At the r²SCAN level, tetragonal strontium hafnate (+1.5% biaxial strain in the (110) plane) shows a lowest optical phonon at the zone centre (negative if imaginary) of -66.24 cm⁻¹, a mean electronic relative permittivity of 4.082 and a long-wavelength refractive index (mean over directions) of 2.020.

According to HSE, IrPbV in F$\bar{4}$3m has a volume of 19.2 Å³ per atom.

According to DFT-LDA, ordered BeZn$_{0.5}$Cd$_{0.5}$S$_{2}$ in Pm has an electron effective mass of 0.26 electron masses.

At the GGA-PBEsol level, ordered Ba$_{0.5}$Sr$_{0.5}$CuSi in P$\bar{3}$m1 shows a bulk modulus of 60 GPa.

At the r²SCAN level, KLiCu2Br4 in I222 shows an electron effective mass of 0.56 electron masses.

At the PET-OMat-S (machine-learned potential) level, P$_{4}$VZr$_{3}$ in P3m1 shows a bulk modulus of 138 GPa.

At the revPBE0+SOC level, Ga2Al2PSbAs2 in Fmm2 shows a volume of 23.9 Å³ per atom.

According to GGA-PBEsol, Ge$_{2}$HgNiY in I$\bar{4}$m2 (on the lattice of YNiHgSi2) (remark: without LO-TO splitting) has a highest zone-center phonon of 326 cm⁻¹.

According to optB86b-vdW, Ag2In2SeS3 in C2 has a calculated band gap of 0.29 eV.

At the r²SCAN level, Sc4S3O4 in Amm2 shows a hole mass (harmonic mean over directions) of 0.675 m_e.

According to r2SCAN+D3(BJ)-ATM, Be2PN3 in Cmc21 (+1.5% uniaxial strain along [001]) (remark: without LO-TO splitting) has a highest zone-center phonon of 1027 cm⁻¹.

At the optB88-vdW level, ordered NbSi$_{0.75}$Ge$_{0.25}$Se in I$\bar{4}$2m shows a calculated band gap of 0.00 eV.